Within DFT-r2SCAN, P impurity at the Σ7 (321)[1̄11] symmetric tilt grain boundary of face-centered cubic Rh (solute on the roomiest Rh site, 0.81 nm² of boundary per solute atom) (remark: this method missed its lab check) is found to have a ΔE_seg (bulk Rh substitutional reference, negative = exothermic segregation) of -1.17 eV.